Simulation summary

According to PBE, monoclinic V$_{2}$O$_{5}$ (vanadium pentoxide) [C2/c] (constrained to the Nb$_{2}$O$_{5}$ lattice) has an average nearest-neighbor distance of 1.671 Å and a mean bond length between the V site and its 6 nearest neighbours of 2.113 Å. At the PBEsol level, orthorhombic Zr$_{2}$Nb$_{3}$CN$_{4}$ [Immm] (constrained to the Ti$_{2}$Nb$_{3}$CN$_{4}$ lattice) shows an average nearest-neighbor distance of 2.144 Å and a mean bond length between the Zr site and its 6 nearest neighbours of 2.173 Å. According to PBE, rhombohedral GaBSb$_{2}$ [R3m] (constrained to the InBSb$_{2}$ lattice) has an average nearest-neighbor distance of 2.487 Å and a mean bond length between the Ga site and its 4 nearest neighbours of 2.712 Å. According to PBEsol, RbAu3PI [P3m1] (+4.5% shear strain between [11-20] and [0001]) has an average nearest-neighbor distance of 2.574 Å.